First-principles data

[AMSET without the carriers' screening of phonons (r2SCAN's bands fitted to HSE06's, with spin-orbit coupling)] Sr2CaP2 (space group Cmc21): μe (AMSET, 600 K) = 15 cm²/(V s), (S²σ)_max (n-type, T = 600 K, AMSET) = 3.2 μW/(cm K²), AMSET thermopower at n = 10¹⁹ cm⁻³ and T = 600 K = -293 uV/K, peak n-type ZT at 600 K with an assumed lattice thermal conductivity = 0.16, AMSET electron mobility along the second-best axis at 600 K = 9 cm²/(V s), polar optical phonon scattering rate of electrons in the pure crystal at 600 K = 230.2 per ps
[r2SCAN] AgSrTeF (space group P4/nmm): volume per atom = 22.7 A^3/atom
[r2SCAN+D4] Li2SiSe3 (space group Cmc21), (1 0 0) face: E_surf = 0.29 J m-2
[HSE06] pyrochlore cadmium pyrotantalate: net magnetic moment μ = 0.00 μB per atom
[r2SCAN] 1:2 ordered perovskite barium magnesium tantalate: ρ = 7.62 g/cm³, decomposition energy (negative if stable) = -69 meV atom⁻¹, cohesive energy (E_coh) = 6.58 eV/atom; vs expt.: density = 7.637 g/cm³ (perovskite, theoretical density from lattice constants)
[r2SCAN+rVV10] Sn6Ru4Ba (space group I-42m): calculated energy gap = 0.00 eV
[the RPA on the bulk modulus (on r2SCAN's orbitals)] CuAu-ordered Ga2AsP: bulk modulus in the random-phase approximation = 83 GPa
[a fit to the RPA's screening (on r2SCAN's bands)] SnAg2BaS4 (space group I222): inverse screening length = 1.26 Å⁻¹
[r2SCAN] CuNb2Si2 (space group Immm): ρ(300 K) for 8 nm × 8 nm wire (r2SCAN, SOC-corrected where applicable) = 32.0 μΩ-cm, r2SCAN Drude scattering time τ of electrons at 300 K, including any SOC correction = 11.4 fs, Ziman resistivity ρe-ph at T = 77 K (r²SCAN plus SOC correction, if any) = 2.87 μΩ-cm, r2SCAN plasma energy including any spin-orbit correction = 4.28 eV, temperature coefficient of the phonon-limited resistivity at 300 K (r2SCAN, with any spin-orbit correction) = 0.385 % per K, maximum-to-minimum directional resistivity ratio = 1.57
[r2SCAN] Sm3ZnO (space group Cmcm): shear elastic modulus = 36 GPa, Young's modulus E = 91 GPa
[r2SCAN] TiOSe (space group P213): shear elastic modulus = 59 GPa, Young's modulus E = 154 GPa
[r2SCAN] Mn3FeAl4 (space group P4/mmm): ρ = 5.01 g/cm³, decomposition energy (negative if stable) = 14 meV atom⁻¹, cohesive energy (E_coh) = 3.88 eV/atom, Fermi-level density of states = 0.49 per eV per atom
[phonons alone in r2SCAN, at 300 K] AlTi3N4 (space group Pm-3m): conduction-electron mean free path at 300 K calculated with r2SCAN plus any correction for spin-orbit interaction = 3.9 nm, ρph(300 K) = 21.24 μΩ-cm
[r2SCAN] RhInO3 (space group Pnma): E_f = -1.33 eV/atom
[r2SCAN+rVV10] Al2BeS4 (space group I-42m): net magnetic moment μ = 0.00 μB per atom
[r2SCAN] Lu3TaO7 (space group C2221), (011) surface: E_surf = 1.01 J m-2
[r2SCAN+rVV10] Sn3GeTe4 (space group R3m), (10-11) surface: E_surf = 0.34 J m-2
[r2SCAN] Zn3K2Se4 (space group Ibam): net magnetic moment μ = 0.00 μB per atom
[r2SCAN+rVV10] Zn4CdSe4S (space group R3m), (11-23) face: E_surf = 0.67 J m-2
[r2SCAN] Tl2AuLa (space group I4/mmm): superconducting gap variation over the Fermi surface (r2SCAN) = 28 %, ξ_clean (r²SCAN) = 194 nm, defect-free London length λL with the r2SCAN functional = 63 nm, electron–phonon coupling constant times mean square phonon energy in r2SCAN = 39 meV², logarithmic moment ω_log of the Eliashberg spectral function at the r2SCAN level = 5.2 meV
[r2SCAN] FeCoB2 (space group P21/m): ρ = 7.24 g/cm³, decomposition energy (negative if stable) = 39 meV atom⁻¹, Fermi-level density of states = 0.46 per eV per atom
[HSE06] MgCs2S2 (space group Ibam): volume per atom = 33.9 A^3/atom
[r2SCAN+rVV10] BiSnLa (space group Cmcm): shear elastic modulus = 35 GPa, Young's modulus E = 88 GPa
[r2SCANh] chalcopyrite CaGeN2: calculated energy gap = 4.09 eV